- NbCo6Al5 in Cmmm: r2SCAN meta-GGA (remark: doubtful) bulk modulus K 187 GPa
- VWS2Se2 in P-3m1: r2SCAN+D3(BJ)-ATM average volume per atom 19 Å³/atom
- cubic MgHg3S4 in P-43m: MACE-MPA-0 (machine-learned potential) G_VRH 16.16 GPa, VRH Young's modulus 43.75 GPa, single-crystal elastic constant C11 60.78 GPa, single-crystal elastic constant C12 44.47 GPa, single-crystal elastic constant C44 25.47 GPa, polycrystalline Poisson's ratio ν (Hill average) 0.354
- hexagonal Ga2TeSe in P63mc: mTASK conduction-band effective mass 0.36 m₀
- NiVGe in I4/mmm: OFR2 N(E) within ~0.2 eV of E_F 0.990 states/eV per atom
- triclinic C4H6O2Te2 in P-1: rVV10 formation energy per atom -0.3 eV per atom
- monoclinic HfVSe2Te2 in Cm: HISS total magnetic moment per atom 0.3 μB per atom
- trigonal MnSnCl6 in P312, on the lattice of MgSnCl6: MACE-MPA-0 (machine-learned potential) bulk modulus K 30 GPa
- hexagonal Kr in P63/mmc: TASK computed VBM–CBM gap 11.4 eV [experiment: Kr (solid, Fm-3m): band gap 11.6 eV (single crystal)]
- triclinic C9H5N in P-1, at 1 GPa: r2SCAN+D3(BJ) a-axis length 3.629 Å, cell length b 8.560 Å, lattice constant c 10.10 Å, density 1.407 g/cm³, average nearest-neighbor distance ⟨d_NN⟩ 1.147 Å, shortest C–neighbor distance in the first coordination shell 1.080 Å
- tetragonal Ir2PtNi in P4/mmm: MS-PBEl (remark: doubtful: it includes the strain energy of another functional's geometry) formation energy per atom 0.1 eV per atom
- tetragonal Mo10CuAgAl4 in I-42m: r2SCAN meta-GGA density 8.427 g/cm³, average nearest-neighbor distance ⟨d_NN⟩ 2.520 Å, a-axis length 6.920 Å, lattice constant c 10.20 Å, Ag-site bond length averaged over the 14 nearest neighbours 2.908 Å
- monoclinic Ba2CaMgCd2Sb2As2 in Cm: HSE06 hybrid DFT computed VBM–CBM gap 0.8 eV
- orthorhombic Zr2CoPd3Ge3 in Amm2: r2SCAN meta-GGA (remark: doubtful: it includes the strain energy of another functional's geometry) formation energy per atom -0.6 eV per atom
- orthorhombic SrCa2MoN4 in Pmn21: HSE06 hybrid DFT distance from Sr to its farthest first-shell neighbor 2.941 Å
- CsPbI3 in Cmcm, on the lattice of TlPbI3: AM05 hole effective mass (harmonic mean over directions) 0.412 m₀